First-principles data

trigonal W₅Ti₄ (P-3m1, no. 164) / PBEsol / mean atomic volume: 15.6 Å3/atom
tetragonal Hg₂Pd₅Mg (I4/mmm, no. 139) / PET-MAD-S 1.6 (machine-learned potential) / mean atomic volume: 16.5 Å3/atom